G0W0@ωB97X-D3(BJ)//ωB97X-D3(BJ) predicts that gaseous Si(NEtMe)(OMe)3 (name: (ethylmethylamino)trimethoxysilane) (remark: not checked against measurements) has an E_B of occupied level 26 (numbered from the HOMO, degenerate levels grouped) of 31.6 eV.